Calculated properties

HSE06 run on LaIrPtGa₂ (#67), Cu_Pt, 1/6 substitution finished: density of states within about 0.4 eV of the Fermi energy = 0.398 states/eV per atom
HSE06 run on Y₃Al₂ (#127), V_Y (q = 0) (4-fold site), 30 atoms per supercell finished: density of states within about 0.4 eV of the Fermi energy = 0.800 states/eV per atom
PBEsol run on BaZrP₂ (#12) finished: density of states within about 0.4 eV of the Fermi energy = 0.236 states/eV per atom, Voigt–Reuss–Hill shear modulus = 44.45 GPa, Hill Young's modulus E_H = 111.8 GPa, Hill-averaged Poisson ratio = 0.257, longitudinal wave speed c_L in a polycrystal = 5.184 km s⁻¹, S-wave velocity of the polycrystalline material = 2.965 km s⁻¹
SOGGA11 run on Hf₄Zr₃C₃N₄ (#8) finished: density of states within about 0.4 eV of the Fermi energy = 0.241 states/eV per atom
PBEsol run on La₂FeIr₃P₄ (#115), Mn_Fe, 1/4 substitution (remark: doubtful) finished: density of states within about 0.4 eV of the Fermi energy = 0.528 states/eV per atom, spin polarisation of the electronic states near the Fermi level = -1.25 %, net spin magnetisation per cell = 0.857 Bohr magnetons, maximum atom-resolved spin moment = 1.898 Bohr magnetons
r2SCAN+D3(BJ)+SOC run on rock-salt indium arsenide (#225), P_As, 1/16 substitution finished: density of states within about 0.4 eV of the Fermi energy = 0.509 states/eV per atom
r2SCAN run on Au₅AgGa (#123), V_Au (q = 0) (12-fold site), 28 atoms per supercell finished: density of states within about 0.4 eV of the Fermi energy = 0.298 states/eV per atom
PBEsol run on Ba₂La₂SiGe₃ (#8) finished: density of states within about 0.4 eV of the Fermi energy = 0.674 states/eV per atom, E_mix (ref. BaLaSi₂ and BaLaGe₂, both Cmcm) = 3.653 meV per atom
AM05 run on Ti₃Ni₄ (#148), Rh_Ni (14-fold site), 1/16 substitution finished: density of states within about 0.4 eV of the Fermi energy = 0.850 states/eV per atom
OFR2 run on ZrWMo₂S₈ (#187) finished: density of states within about 0.4 eV of the Fermi energy = 0.142 states/eV per atom
HISS run on TiCrAl6 (P4/mmm) finished: density of states within about 0.4 eV of the Fermi energy = 0.251 states/eV per atom, spin polarisation of the electronic states near the Fermi level = -29.53 %, maximum atom-resolved spin moment = 3.404 Bohr magnetons
r2SCAN run on K₂NbSnO₆ (#225) finished: density of states within about 0.4 eV of the Fermi energy = 0.489 states/eV per atom
SG4 run on Zr₄Pt₂Pd₂Al₃Ga (#44) finished: density of states within about 0.4 eV of the Fermi energy = 0.636 states/eV per atom
HSE06+D3(BJ) run on 2H-niobium disulfide, Y_Nb, 1/8 substitution (remark: doubtful: the cells may differ in a second way, such as a distortion that only some of them made, so their differences needn't come from the stated change) finished: density of states within about 0.4 eV of the Fermi energy = 0.313 states/eV per atom
SOGGA run on L12 Ni₃Ge (#221) finished: density of states within about 0.4 eV of the Fermi energy = 0.683 states/eV per atom
PBEsol run on AgIn₃Sn₂S₈ (#160), Pb_Sn (6-fold site), 1/4 substitution finished: density of states within about 0.4 eV of the Fermi energy = 0.111 states/eV per atom